Computed values

At the DFT-PBEsol level, a two-dimensional structure of magnesium chloride shows a CBM depth below vacuum of 2.19 eV.
At the DFT-PBE level, HfZrO4 (P21/m) (+2.4% biaxial strain in the (010) plane, other dimensions held) shows a calculated lowest direct bandgap of 4.264 eV.
According to DFT-r2SCAN, Pd₄Se (No. 114) (+0.5% axial strain in the [001] direction) has a strain averaged over the two transverse directions of -0.203 %.
At the PET-OMat-S (machine-learned potential) level, ordered Sn₀.₁₂₅Si₀.₈₇₅C (No. 156) shows a cell volume per atom of 11.2 A^3/atom.
According to DFT-PBE, MgCdZnTe₃ (No. 156) (-0.5% equibiaxial strain in (0001)) (remark: doubtful) has a static dielectric constant of 10.7.
When unstrained Fe (bcc, Im-3m) is measured, the saturation moment per atom is 2.18 μB (derived from saturation magnetisation). At the DFT-PBEsol level, bcc Fe (Im-3m) (+2.4% uniaxial strain along [001]) shows a net magnetic moment μ of 2.11 Bohr magnetons per atom.
According to DFT (LDA), CuMnSe₂ (No. 166) has a net magnetic moment μ of 1.00 Bohr magnetons per atom.
At the DFT-PBEsol level, MnFe₂ (No. 164) (-3% equibiaxial strain in (0001)) shows a density of states within about 0.2 eV of the Fermi energy of 1.182 states/eV per atom, a spin polarisation of the electronic states near the Fermi level of 49.08 %, a maximum site-projected spin moment of 2.041 μ_B and an average in-plane normal stress (+ tensile, − compressive) of -17.92 GPa.
According to DFT-PBE, BaSrBi (No. 44) (-1.2% equibiaxial strain in (100)) has a lattice parameter a of 5.292 Å, a b of 5.228 Å, a c lattice constant of 18.47 Å, a density of 5.642 g cm⁻³, an average nearest-neighbour interatomic distance of 3.501 Å and a smallest first-neighbour distance of bismuth of 3.455 Å.
According to r²SCAN+D4, Mg₃Zn₂CdS₃Se₃ (No. 157) has an electron effective mass m* of 0.18 mₑ.
When AlP (F-43m) is measured, the band gap is 2.45 eV (300 K, indirect). At the GW (G₀W₀@PBE) level, zinc-blende aluminum phosphide shows a calculated bandgap energy of 2.40 eV.
In the lab, NbN (δ, cubic, Fm-3m) shows a density of 8.3 g/cm³. According to DFT-PBEsol, niobium nitride (No. 189) has a density of 7.904 g cm⁻³, an average nearest-neighbour interatomic distance of 2.074 Å, a lattice parameter a of 5.188 Å, a c lattice constant of 2.890 Å and a mean first-shell distance ⟨R⟩ for the Nb site of 2.131 Å.
According to MACE-MPA-0 (machine-learned potential), PbBeS₂ (No. 156) (remark: doubtful: it relaxed to a cell whose proportions differ from the given one's by over 8%) has a C11 of 84.94 GPa, a C12 of 28.42 GPa, a C13 of 21.80 GPa, a C33 of 94.03 GPa and a C44 of -15.77 GPa.
According to DFT-PBEsol, SnSi₂O₆ (No. 5) (under uniaxial strain of +2% in the [001] direction, other dimensions fixed) (remark: doubtful) has an orientationally averaged effective hole mass (harmonic average) of 3.284 mₑ.
At the DFT-PBEsol level, K₂MnCoF₆ (No. 123) (+1.6% axial strain in the [100] direction) (remark: not the ground state) shows a density of states within about 0.2 eV of the Fermi energy of 0.551 states/eV per atom, a spin polarisation of the electronic states near the Fermi level of -70.89 %, a maximum site-projected spin moment of 3.973 μ_B, a strain energy of 0.875 meV atom⁻¹ and a uniaxial stress (tension positive) of 1.209 GPa.
At the DFT-PBE level, BaSnNb₂O₆ (No. 123) shows a density of states within about 0.2 eV of the Fermi energy of 0.304 states/eV per atom.